Calculated properties

Q: What does DD-PBE0 on HSE06 geometries give for a substitutional vanadium impurity at the silicon site complexed with a vacancy on the silicon sublattice in 4H-SiC [P63mc, #186] (4H polytype, charge -2, spin 1/2, on the hexagonal site of Si and the quasi-cubic site of Si, about C1 symmetry, nucleus: Si with 4 C at 1.83 to 1.91 Å, 1.83 Å from the atom with the most spin, the lower in isotropic coupling's size of 2 such) (remark: the ground state is unsure; the isotropic part lacks core polarization)?
A: The isotropic ²⁹Si hyperfine coupling a is 23.8 MHz and the axial ²⁹Si hyperfine coupling b (A∥ = a + 2b) is 0.42 MHz.

Task: estimate the HSE06 result for Bi on Si's site next to a vacancy of Si in diamond cubic Si [Fd-3m] (charge -1, spin 1, about C3v symmetry, nucleus: Si with 4 Si at 2.36 to 2.37 Å, 3.92 Å from the atom with the most spin, mean of 6 alike) (remark: the isotropic part lacks core polarization).
Answer: isotropic ²⁹Si hyperfine coupling a -9.95 MHz and axial ²⁹Si hyperfine coupling b (A∥ = a + 2b) -1.97 MHz